Calculated properties

Calculations on the etch step (*Si)2(*SiH)SiH + HBr(g) → (*Si)2(*SiH)SiBr + H2(g) (HBr replacing H) on Si(100)-(2×1), with one H on each dimer atom (1.18 nm² cell) with r2SCAN+rVV10 (remark: not checked against measurements) yield an adsorption energy E_ads prior to reaction, with negative values for exothermic adsorption of -0.17 eV, a reaction energy at infinite separation of both reactants and products of -0.92 eV, an energy of the adsorbed products relative to the separated reactants, before desorption of -0.95 eV and an E_des of the gaseous product of 0.03 eV. Calculations on the etch step (*O)2SiF(OH) + HCl(g) → (*O)2SiClF + H2O(g) (HCl replacing OH) on amorphous SiO₂ slab with an areal density of 4.1 OH per nm² (initial Si site coordination: 1 F at 1.59 Å + 3 O at 1.59/1.61/1.63 Å, A_cell = 1.45 nm²) with rev-vdW-DF2//r2SCAN+rVV10 (remark: not checked against measurements; one patch of a glass that a learned potential made; one site of one small amorphous model; the reference surface relaxed to a lower form; the surface is metastable, as it has a lower form) yield an adsorption energy E_ads prior to reaction, with negative values for exothermic adsorption of -0.30 eV, a reaction energy at infinite separation of both reactants and products of 0.32 eV, an energy of the adsorbed products relative to the separated reactants, before desorption of -0.17 eV and an E_des of the gaseous product of 0.48 eV.